Simulation summary

Within DFT (r2SCAN), W5Ta [#123] ((001) biaxial strain, ε∥ = +2%, ε⊥ = 0) is found to have a mean nearest-neighbour distance of 2.791 Å, a shortest Ta–neighbor distance in the first coordination shell of 2.830 Å and a maximum first-shell bond length around tantalum of 2.830 Å.

Within HSE06+D3(BJ), C14H16Cu2N8S4 [#2] is found to have a net magnetization of 0.05 Bohr magnetons per atom.